With r²SCAN, we obtain for tetragonal Co5Zn2AlB2 [P4/mbm, #127] a states at the Fermi level per eV per atom of its element (Co 3d) of 0.59, a states at the Fermi level per eV per atom of its element (Zn 3d) of 0.015, a states at the Fermi level per eV per atom of its element (Al 3p) of 0.17 and a states at the Fermi level per eV per atom of its element (B 2p) of 0.14.

With r²SCAN+rVV10, we obtain for trigonal Li2Ba3Cd2As4 [P-3m1, #164] an electrons per atom (filled shells, As 4p) of 4.9 and a band centre from the valence band top (filled shells, As 4p) of -1.51 eV.

With r²SCAN+U, we obtain for monoclinic NaBaCoF6 [P2_1/c, #14] a magnetic moment of 0.00 μB/atom.

Calculations on tetragonal CaYMg2 [P4/mmm, #123] with r²SCAN yield a colour CIELAB (L*) of 76, a colour CIELAB (a*) of 1, a colour CIELAB (b*) of -2 and a colour CIELAB (C*) of 2.